First-principles data

We ran HLE16 on wurtzite CdS (+2% uniaxial strain along [0001]) and found that its calculated smallest direct gap is 2.561 eV. As measured, unstrained CdS (hexagonal, P63mc) has a band gap of 2.42 eV. When trigonal In2AlP2As (P3m1) (-4.5% biaxial strain in the (0001) plane, other dimensions held) is calculated with SCAN, the calculated smallest direct gap is 1.662 eV. We ran HSE06 on trigonal SnSiC (P-3m1) (-1.5% uniaxial strain along [1-100]) (remark: doubtful) and found that its calculated smallest direct gap is 0.386 eV. When rhombohedral Mg2Zn3Se3Te2 (R3m) is calculated with r²SCAN, the calculated smallest direct gap is 1.302 eV. When Ba2SrIn2AsP3 (Cm) is calculated with r2SCAN50+SOC, the calculated smallest direct gap is 3.015 eV. When tetragonal Cs2CaMgI2Br4 (I4/mmm) is calculated with r2SCAN+SOC, the calculated smallest direct gap is 4.060 eV. When BaAg2SnS2Se2 (C2) is calculated with HSE06, the calculated smallest direct gap is 1.726 eV. When monoclinic CsRbOsO2F4 (Cm) (+1.5% biaxial strain in the (001) plane) is calculated with B1WC, the calculated smallest direct gap is 2.943 eV.